Computed values

| compound | symmetry | method | result |
|---|---|---|---|
| Cs1 F6 Sb1 | #148 | r2SCAN | Pugh ratio (K/G) 2.13; P-wave velocity VP 2.37 km/s; transverse acoustic velocity 1.27 km/s; Debye sound velocity vD 1.42 km/s; Debye temperature θD 161 K; minimum lattice thermal conductivity κ_min 0.40 W/(m·K) |
| Cd3 Cs4 F12 Rb1 | #229 | r2SCAN | EFG asymmetry parameter η at the Cd site 0.00 |
| Ba3Pt8Cu | R3m | r2SCAN | mean Bader effective charge QB of Ba 1.26 e; mean Bader effective charge QB of Pt -0.51 e; mean Bader effective charge QB of Cu 0.30 e |
| SrCaRu2Si2 | P4mm | r2SCAN | volume-specific absorption cross-section σ_abs/V of a small sphere in H₂O (400–700 nm) 20 μm²/μm³; volume-specific absorption cross-section σ_abs/V of a small sphere in H₂O (700–1350 nm) 7.3 μm²/μm³ |
| As4 Pd1 Pt3 Sr2 | #115 | r2SCAN | mean Bader effective charge QB of Sr 1.44 e; mean Bader effective charge QB of Pd -0.28 e; mean Bader effective charge QB of Pt -0.73 e; mean Bader effective charge QB of As -0.10 e |
| BaCu2Zn9 | I41/amd | r2SCAN | interband imaginary permittivity ε″ at 0.5 eV 101; interband imaginary permittivity ε″ at 0.75 eV 60; interband imaginary permittivity ε″ at 1 eV 41; interband imaginary permittivity ε″ at 1.25 eV 38; interband imaginary permittivity ε″ at 1.5 eV 41; interband imaginary permittivity ε″ at 2 eV 34 |
| Au1 In1 Pd1 | #107 | r2SCAN | formation energy from the elements -0.36 eV atom⁻¹ |
| AuIrS2 | R-3m | r2SCAN | shear modulus of elasticity 40.7 GPa; modulus of elasticity 111 GPa; Poisson's ratio (μ) 0.36; D_calc 9.79 g cm⁻³; bulk modulus −V(∂P/∂V) 123 GPa; universal anisotropy index A^U 2.1 |
| Sr2Cr3As2O2 | I4/mmm | r2SCAN | mean Bader atomic volume of strontium 16.6 Å³; mean Bader atomic volume of chromium 12.8 Å³; mean Bader atomic volume of arsenic 27.8 Å³; mean Bader atomic volume of oxygen 13.0 Å³ |
| Cu3 Mg2 Pd4 | #12 | r2SCAN | stiffness matrix element C11 198 GPa; stiffness matrix element C12 114 GPa; stiffness matrix element C13 91.7 GPa; stiffness matrix element C22 181 GPa; stiffness matrix element C23 114 GPa; stiffness matrix element C33 201 GPa |
| Ni7 O21 Sr9 | #1 | r2SCAN+U | atomic volume 12.6 Å³/atom |
| Cs3NpO4(OH)2·3H2O | #15 | r2SCAN | stiffness matrix element C11 45.3 GPa; stiffness matrix element C12 18.9 GPa; stiffness matrix element C13 15.5 GPa; stiffness matrix element C22 40.3 GPa; stiffness matrix element C23 17.0 GPa; stiffness matrix element C33 47.5 GPa |
| C17H38N4O3 | #1 | r2SCAN+rVV10 | electron DOS mass mde 8.5 m₀; conduction-band effective DOS at room temperature 6.3e+20 cm⁻³; E_CB2 − E_CB1 0.21 eV; hole effective mass mp* 14 m₀; density of states effective mass of holes 11 m₀; VB effective density of states at room temperature 8.8e+20 cm⁻³ |
| Na2MnOsO6 | I4/m | r2SCAN+U | Drude plasma frequency 2.94 eV; Fermi-surface rms average of vF 3.82 ×10⁵ m/s; ρ0λ product 23.0 ×10⁻¹⁶ Ω m²; min. plasma freq. 2.39 eV; Drude plasma energy (maximum over directions) 3.17 eV; ρλ product along the best axis 20.6 ×10⁻¹⁶ Ω m² |
| Au1 Pd1 Zn5 | #123 | r2SCAN | calculated energy gap 0.00 eV |
| Fe3 In2 S2 | #166 | r2SCAN | shortest Fe–S distance 2.24 Å; shortest Fe–In distance 2.70 Å |